| Compound | Symmetry | Case | Method | Remark | Result |
|---|---|---|---|---|---|
| BN | F-43m | C on N's site next to O on N's site, in its lowest form at each charge | DFT-HSE06 | not checked against measurements | min eig(P$_{ij}$), elastic dipole tensor, q = +1, E$_{F}$ − E$_{VBM}$ = 0 (positive for expansion) 3.0 eV; second-largest principal value of the elastic dipole tensor P$_{ij}$ at q = +1 with the Fermi level at the valence band edge (positive sign for expansion) 7.4 eV; largest elastic dipole eigenvalue at charge +1, Fermi energy at the valence-band maximum (positive if the lattice expands) 8.5 eV |
| gas-phase reaction CoCp2 + NH3 → CoCp(NH2) + CpH | - | - | PBE0-D3(BJ) | not checked against measurements; a ground state's spin is unsure | enthalpy change of the reaction at 298 K 118.0 kJ/mol; reaction entropy at a temperature of 298 K and a pressure of 1 bar 56 J/(mol K) |
| gaseous OsF6 | - | name: osmium hexafluoride | ωB97M-V//ωB97X-D3(BJ) | the singlet is spin-contaminated, so the true gap is probably about twice this | E(singlet) − E(triplet) 0.31 eV |
| uncharged aqueous species [Ni(SO$_{4}$)(H$_{2}$O)$_{5}$] | - | octahedral, triplet, ligand bound by 1 sulfuryl O; ligand, in any protonation state: sulfate | B3LYP-D4/C-PCM with no outer waters | - | bond length from Ni to the ligand's sulfuryl O 2.056 Å; shortest Ni–O$_{w}$ bond distance 2.087 angstrom; Ni–H2O bond length (max) 2.105 angstrom |
| amorphous In-Ga-Zn oxide (In:Ga:Zn = 1:1:2) | - | Ga atom (bonded to 4 O; 3.69 Å from the defect) at an O vacancy holding one H (charge -1; as H on metal; the missing O was bonded to 1 In, 1 Ga and 2 Zn; nearest metals Zn at 1.9 Å, Zn at 1.9 Å, In at 2.5 Å, Ga at 2.9 Å and In at 3.4 Å) | HSE06 on r2SCAN geometries | such values missed their lab check; a learned potential made the glass; it may ionize in a larger cell; metals trap two of the electrons, and in HSE06 such forms are almost never as stable as charge +1; includes a lasting rearrangement of the glass | ⁷¹Ga C_Q 21.7 MHz |
| Ge–Si bond cleavage in Ge(GeH$_{3}$)$_{2}$(OH)-SiH$_{3}$ (a cluster model of SiGe) by HF in aqueous solution | - | 3 additional explicit water molecules, 1 M etchant, direct pathway without adduct formation | r2SCAN-D4/SMD//B3LYP-D4 | this method missed its lab check; ωB97M-V's barriers for Ge and SiGe are far above those from measured etch rates | effective activation Gibbs energy at 25 °C (maximum rise above the lowest preceding minimum, reactants included) 146.6 kJ/mol; log10 of the pseudo-first-order Eyring rate constant per bond in s⁻¹ at 25 °C and 1 mol/L etchant -12.9 |
| a-In-Ga-Zn-O (In:Ga:Zn = 1:4:1) containing an Cl_i defect | - | at a site where it rests at charge -1 as a chloride ion, with Cl bonded to Ga at 2.29 Å, Fermi level at the conduction band minimum, against ½Cl2 | HISS | a learned potential made the glass; not checked against measurements; one site in one model | E$_{form}$, charge state -1 -1.28 eV |
| hexagonal lanthana | - | Y atom occupying a La lattice site, energetically preferred configuration in each charge state | HSEsol | not checked against measurements | relaxation volume in charge state 0 -6.9 Å³; strain derivative of the formation energy in charge state 0 under tensile biaxial strain in the (001) plane 76 meV/%; slope of defect formation energy vs. axial tensile strain, uniaxial stress in the [100] direction, q = 0 15 meV/% |